At the ωB97M-V//ωB97X-D3(BJ) level, gaseous Au(C2H4) (name: (ethylene)gold) shows an Au 6s character of the excess-electron orbital in the fragmented anion of 99 % and a root-mean-square radius of the orbital occupied by the excess electron in the dissociated anion of 2.0 Å.